Calculated properties

PtIrZr6 (I4/mmm) by r²SCAN -> resistivity times mean free path along worst axis 15.2 ×10⁻¹⁶ Ω m²